ordered Hf₀.₂₅Zr₀.₇₅PtPd₂ (I4/mmm, no. 139)
functional: PBEsol
enthalpy of formation: -0.95 eV per atom

ordered LaZn₂Sn₀.₅Ge₁.₅ (P4̄m2, no. 115)
functional: HSE12s
density of states within about 0.4 eV of the Fermi energy: 0.322 states/eV per atom

Ti₃Si₂ (P4/mbm, no. 127)
functional: PBEsol
density of states within about 0.4 eV of the Fermi energy: 0.785 states/eV per atom

TiW2Mn, (110) film, about 9 Å thick, with Zr for the outermost Ti
functional: PBEsol
remark: doubtful
density of states within about 0.2 eV of the Fermi energy: 0.968 states/eV per atom
largest on-site spin moment: 1.482 μ_B